Simulation summary

We ran PW6B95-D3(BJ)//ωB97X-D3(BJ) on the gas-phase silylation AlH(CH3)2 + Si2H6 → AlH(SiH3)(CH3) + SiH3CH3 (remark: not checked against measurements) and found that its reaction enthalpy at 298 K is 1.4 kJ/mol.

We ran rev-vdW-DF2//PBE0-D3(BJ) on the gas-phase reaction Al(CH3CH(CH2)CH3)2Cp → Al(CH3CH(CH2)CH3)2 + Cp (remark: not checked against measurements) and found that its reaction enthalpy at 298 K is 315.9 kJ/mol.

We ran ωB97M-V//ωB97X-D3(BJ) on the gas-phase reaction Si(CH3)3(NHSi(CH3)3) + SiH3NHSiH3 → Si(CH3)3(N(SiH3)2) + Si(CH3)3(NH2) (second reactant: a molecular model of an imide bridge; surface modeled: silicon nitride) (remark: not checked against measurements) and found that its reaction enthalpy at 298 K is -3.6 kJ/mol, its Gibbs energy of reaction at 100 °C and 1 bar is -3.6 kJ/mol, its Gibbs energy of reaction at 200 °C and 1 bar is -4.4 kJ/mol, its Gibbs energy of reaction at 300 °C and 1 bar is -5.3 kJ/mol and its Gibbs energy of reaction at 400 °C and 1 bar is -6.4 kJ/mol.

We ran ωB97M-V//PBE0-D3(BJ) on the gas-phase reaction PdCp(allyl) + NH3 → Pd(allyl)(NH2) + CpH (remark: not checked against measurements) and found that its reaction enthalpy at 298 K is 138.5 kJ/mol, its Gibbs energy of reaction at 298 K and 1 bar is 129 kJ/mol, its Gibbs energy of reaction at 500 K and 1 bar is 122 kJ/mol and its Gibbs energy of reaction at 700 K and 1 bar is 115 kJ/mol.

We ran ωB97M-V//PBE0-D3(BJ) on the gas-phase reaction SnEt4 + HF → SnEt3F + C2H6 (remark: not checked against measurements) and found that its reaction enthalpy at 298 K is -103.8 kJ/mol, its Gibbs energy of reaction at 298 K and 1 bar is -109 kJ/mol, its Gibbs energy of reaction at 500 K and 1 bar is -113 kJ/mol and its Gibbs energy of reaction at 700 K and 1 bar is -117 kJ/mol.

We ran CCSD(T)//PBE0-D3(BJ) on the gas-phase reaction Te(NMe2)2 + H2O → Te(NMe2)(OH) + HNMe2 (remark: not checked against measurements) and found that its reaction enthalpy at 298 K is 13.6 kJ/mol.

When the gas-phase reaction AlF2I → AlF2 + I is calculated with RPBE//PBE0-D3(BJ) (remark: not checked against measurements), the reaction enthalpy at 298 K is 297.0 kJ/mol.

When the gas-phase oxidative addition Pt(CH3)2(cod) + Si2H6 → Pt(SiH3)2(CH3)2(cod) (cod: 1,5-cyclooctadiene) is calculated with PW6B95-D3(BJ)//ωB97X-D3(BJ) (remark: the same calculation in ωB97M-V missed its lab check on transition metals' reaction enthalpies), the reaction enthalpy at 298 K is -36.5 kJ/mol.

We ran ωB97M(2)//PBE0-D3(BJ) on the gas-phase reaction Hf(nPr)(OMe)3 → HfH(OMe)3 + propene (remark: not checked against measurements) and found that its reaction enthalpy at 298 K is 108.4 kJ/mol.

When the gas-phase reaction InH3 + H2O → InH2(OH) + H2 is calculated with r2SCAN-D4//PBE0-D3(BJ) (remark: not checked against measurements), the reaction enthalpy at 298 K is -35.4 kJ/mol.

We ran ωB97M(2)//PBE0-D3(BJ) on the gas-phase reaction SnH3(NEt2) → SnH3(NHEt) + C2H4 (remark: not checked against measurements) and found that its reaction enthalpy at 298 K is 76.2 kJ/mol.

When the gas-phase protolysis Al(CH3CH(CH3)O)(CH3)2 + N2H4 → Al(NH2NH)(CH3)2 + CH3CH(CH3)OH is calculated with CCSD(T)//ωB97X-D3(BJ), the reaction enthalpy at 298 K is 43.4 kJ/mol.